{"compound": "Cd + Tl system (two neutral atoms in free space)", "system": "lowest state found, referenced to the free atoms", "method": "scalar-relativistic PBE0", "remark": "not checked against measurements", "interaction energy at a separation of 0.4 Å [eV]": 8529.1, "interaction energy at a separation of 0.45 Å [eV]": 5959.4, "interaction energy at a separation of 0.5 Å [eV]": 4308.7, "interaction energy at a separation of 0.6 Å [eV]": 2416.7, "interaction energy at a separation of 0.7 Å [eV]": 1400.4, "interaction energy at a separation of 0.8 Å [eV]": 834.0}
{"compound": "Te + La system (two neutral atoms in free space)", "system": "lowest state found, referenced to the free atoms", "method": "scalar-relativistic r2SCAN", "remark": "not checked against measurements", "interaction energy at a separation of 0.8 Å [eV]": 784.0, "interaction energy at a separation of 0.9 Å [eV]": 502.1, "interaction energy at a separation of 1 Å [eV]": 327.7, "interaction energy at a separation of 1.1 Å [eV]": 221.0}
{"compound": "H + B system (two neutral atoms in free space)", "system": "lowest state found, referenced to the free atoms", "method": "scalar-relativistic PBE0", "remark": "not checked against measurements", "interaction energy at a separation of 0.25 Å [eV]": 112.5, "interaction energy at a separation of 0.3 Å [eV]": 80.55, "interaction energy at a separation of 0.35 Å [eV]": 58.64, "interaction energy at a separation of 0.4 Å [eV]": 42.93, "interaction energy at a separation of 0.45 Å [eV]": 31.35, "interaction energy at a separation of 0.5 Å [eV]": 22.70}
{"compound": "Ge + Mo system (two neutral atoms in free space)", "system": "lowest state found, referenced to the free atoms", "method": "scalar-relativistic CCSD(T)", "remark": "not checked against measurements", "interaction energy at a separation of 1.6 Å [eV]": 9.138, "interaction energy at a separation of 1.8 Å [eV]": 2.100, "interaction energy at a separation of 2 Å [eV]": -0.652, "interaction energy at a separation of 2.2 Å [eV]": -1.449}
{"compound": "an isolated pair of neutral He and Ru atoms", "system": "lowest electronic state found, relative to the separate atoms", "method": "scalar-relativistic CCSD(T)", "remark": "not checked against measurements", "interaction energy at a separation of 0.8 Å [eV]": 40.67, "interaction energy at a separation of 0.9 Å [eV]": 24.94, "interaction energy at a separation of 1 Å [eV]": 15.31, "interaction energy at a separation of 1.1 Å [eV]": 9.376, "interaction energy at a separation of 1.2 Å [eV]": 5.779, "interaction energy at a separation of 1.3 Å [eV]": 3.638}
{"compound": "Ag + In system (two neutral atoms in free space)", "system": "lowest state found, referenced to the free atoms", "method": "scalar-relativistic Hartree-Fock", "remark": "not checked against measurements", "interaction energy at a separation of 0.35 Å [eV]": 8849.7, "interaction energy at a separation of 0.4 Å [eV]": 6107.9, "interaction energy at a separation of 0.45 Å [eV]": 4416.6, "interaction energy at a separation of 0.5 Å [eV]": 3289.2, "interaction energy at a separation of 0.6 Å [eV]": 1881.3, "interaction energy at a separation of 0.7 Å [eV]": 1079.4}
{"compound": "Ge + Br system (two neutral atoms in free space)", "system": "lowest state found, referenced to the free atoms", "method": "scalar-relativistic PBE0", "remark": "not checked against measurements", "interaction energy at a separation of 2 Å [eV]": -2.658}
{"compound": "Cr + Pb system (two neutral atoms in free space)", "system": "lowest state found, referenced to the free atoms", "method": "scalar-relativistic Hartree-Fock", "remark": "not checked against measurements", "interaction energy at a separation of 0.3 Å [eV]": 10876.3, "interaction energy at a separation of 0.35 Å [eV]": 7222.3, "interaction energy at a separation of 0.4 Å [eV]": 4928.5, "interaction energy at a separation of 0.45 Å [eV]": 3487.3, "interaction energy at a separation of 0.5 Å [eV]": 2538.4, "interaction energy at a separation of 0.6 Å [eV]": 1395.4}